DFT results

We ran transition-state theory on RPBE//r²SCAN+rVV10 on the reaction SiH2Cl* → SiH2* + Cl* (decomposition of an adsorbed fragment; the group's Cl moves to a surface Si atom that is three or more bonds from its site, and its Si atom bonds to a surface Si atom that is two bonds from its site) at the two atoms of one dimer (Si-SiH2Cl and Si-Cl) on otherwise clean Si(001)-2×1 under +3.0% in-plane strain (2.51 nm² cell) (remark: r2SCAN+rVV10 missed its lab check on barriers; a bare dimer is flat rather than buckled in some state; on this stretched face a flat dimer may be lower; the path was followed in a higher electronic state) and found that its log k (base 10, s⁻¹) relative to an intermediate as the starting state, T = 400 °C is 5.1, its log k (base 10, s⁻¹) relative to an intermediate as the starting state, T = 600 °C is 6.7, its log k (base 10, s⁻¹) relative to an intermediate as the starting state, T = 800 °C is 7.7 and its log k (base 10, s⁻¹) relative to an intermediate as the starting state, T = 1000 °C is 8.4.
We ran transition-state theory on HSE06-D3(BJ)//r²SCAN+rVV10 on the reaction O-H* + GaEt3 → O-GaEt2* + C2H6 (first ligand exchange) on hydroxylated (010) surface of β-Ga2O3 with terminal and bridging OH densities of 5.8 and 5.8 nm⁻², respectively (1.37 nm² cell) (remark: r2SCAN+rVV10 missed its lab check on barriers; a lower path may exist) and found that its log10 of the rate constant in s⁻¹ from the adsorbed state at 100 °C is 3.2, its log10 of the rate constant in s⁻¹ from the adsorbed state at 200 °C is 5.1, its log10 of the rate constant in s⁻¹ from the adsorbed state at 300 °C is 6.4 and its log10 of the rate constant in s⁻¹ from the adsorbed state at 400 °C is 7.3.
When the etch step (*O)3SiF + H2O(g) + H2O(g) → (*O)2SiF(OH) + *OH + H2O(g) (H2O breaking the Si-O back bond, with a second H2O as the proton's relay) on α-cristobalite SiO2(101) with 4.9 single silanols per nm² (1.63 nm² cell) is calculated with transition-state theory on HSE06-D3(BJ)//r²SCAN+rVV10 (remark: r2SCAN+rVV10 missed its lab check on barriers; the products lie above the transition state), the log10 of the rate constant in s⁻¹ for reaction from the adsorbed state at 25 °C is -12.6, the log10 of the rate constant in s⁻¹ for reaction from the adsorbed state at 250 °C is -2.6 and the log10 of the rate constant in s⁻¹ for reaction from the adsorbed state at 600 °C is 2.6.
We ran transition-state theory on RPBE//r²SCAN+rVV10 on the etch step *NbOCl2 + *Cl → NbOCl3(g) (the Nb is an adatom, and takes Cl from the terrace) on Nb(110) with a terrace Cl density of 0.8 per nm² (1.23 nm² cell) (remark: not checked against measurements; a higher saddle may lie on the way; the products lie above the transition state) and found that its lg(k/s⁻¹) for passage over the barrier at 25 °C is 2.5, its lg(k/s⁻¹) for passage over the barrier at 250 °C is 6.8 and its lg(k/s⁻¹) for passage over the barrier at 600 °C is 9.1.
When the reaction O-SiH3* + H2O → O-SiH2(OH)* + H2 (co-reactant's ligand exchange; following O-H* + SiH3(NiPr2) → O-SiH3* + HNiPr2; the grafted Si is bonded to one O of the surface) on amorphous InGaZnO4 with 6.9 OH/nm² (1.16 nm² cell) is calculated with transition-state theory on rev-vdW-DF2//r²SCAN+rVV10 (remark: r2SCAN+rVV10 missed its lab check on barriers; a higher saddle may lie on the way; one patch of a glass that a learned potential made; the barrier may be largely the molecule's release from another site), the log10 of the rate constant in s⁻¹ from the adsorbed state at 300 °C is 1.3 and the log10 of the rate constant in s⁻¹ from the adsorbed state at 400 °C is 3.0.
We ran transition-state theory on HSE06-D3(BJ)//r²SCAN+rVV10 on the reaction SnH2* → Sn* + H2(g) (elimination from an adsorbed fragment; the group's H leaves with one of its own H atoms) bridging neighbouring atoms of two dimers in one row (Ge and Ge) on Si(001)-(2×1) with its surface layer replaced by Ge, otherwise H-covered (2.36 nm² cell) (remark: not checked against measurements) and found that its log10[k(400 °C)/s⁻¹] is 1.5, its log10[k(600 °C)/s⁻¹] is 4.2, its log10[k(800 °C)/s⁻¹] is 6.0 and its log10[k(1000 °C)/s⁻¹] is 7.2.
We ran transition-state theory on r²SCAN+rVV10 on the reaction SiMe3* → SiMe2* + Me* (further dissociation; following SiMe3(NMe2) → SiMe3* + NMe2*; the grafted Si is bonded to three W of the surface) on bare W(110) (1.13 nm² cell) (remark: not checked against measurements) and found that its log10[k(100 °C)/s⁻¹] is 6.6, its log10[k(200 °C)/s⁻¹] is 7.9, its log10[k(300 °C)/s⁻¹] is 8.8 and its log10[k(400 °C)/s⁻¹] is 9.5.
We ran transition-state theory on RPBE//r²SCAN+rVV10 on the reaction CH3* → CH2* + H* (decomposition of an adsorbed fragment; the group's H moves to a surface C atom that is two bonds from its site) at two neighbouring atoms of a step's edge (C-CH3 and bare C) on otherwise H-covered 4H-SiC(0001) with bilayer steps (2.62 nm² cell) (remark: r2SCAN+rVV10 missed its lab check on barriers) and found that its log10[k(1100 °C)/s⁻¹] is 8.6, its log10[k(1350 °C)/s⁻¹] is 9.2 and its log10[k(1600 °C)/s⁻¹] is 9.7.